[MACE-MPA-0 (machine-learned potential)] white tin (Sn), (110) facet, 10.3 Å thick layer: surface energy per unit area = 0.5 J m-2 [expt.: Sn (I41/amd): mean surface energy = 0.685 J/m² (at the melting point)]
[PBE] YScAs2 [P4/mmm, tetragonal], (110) facet, 8.4 Å thick layer (remark: doubtful: it includes the strain energy of another functional's geometry): surface energy per unit area = 0.6 J m-2
[optB88-vdW] delafossite CuGaO2 [R-3m, rhombohedral], (11-20) facet, 8.9 Å thick layer (remark: doubtful: it includes the strain energy of another functional's geometry): surface energy per unit area = 1.2 J m-2
[LDA] Hf3ZrN4 [Imm2, orthorhombic], (100) facet, 7.8 Å thick layer: surface energy per unit area = 3.1 J m-2
[PET-OMAD-S (machine-learned potential)] hexagonal Pd2Ge [P-62m], (10-10) surface, 17.3 Å film: surface energy per unit area = 1.5 J m-2
[SevenNet-0 (machine-learned potential)] eta-AuSn4 [Ccce], (001) surface, 6.7 Å film: surface energy per unit area = 0.2 J m-2
[PET-OMAD-S (machine-learned potential)] PtCu2 [P21/m, monoclinic], (100) facet, 8.9 Å thick layer: surface energy per unit area = 2.0 J m-2
[PET-OMAD-S (machine-learned potential)] wurtzite InN [P63mc, hexagonal], (10-10) facet, 6.1 Å thick layer: surface energy per unit area = 1.3 J m-2
[LAK] orthorhombic PbF2, (010) facet, 9.6 Å thick layer (remark: doubtful: it includes the strain energy of another functional's geometry): surface energy per unit area = 0.5 J m-2
[PET-OMAD-S+D3(BJ) (machine-learned potential)] Rb2Pd3Se4 [Fddd], (010) surface, 11.1 Å film: surface energy per unit area = 1.1 J m-2
[PBE] AuCuSn2 [P-3m1, trigonal], (11-20) facet, 8.6 Å thick layer: surface energy per unit area = 0.7 J m-2
[PET-OMat-S (machine-learned potential)] AlBNSb [R3m, rhombohedral], (11-20) facet, 6.8 Å thick layer: surface energy per unit area = 0.4 J m-2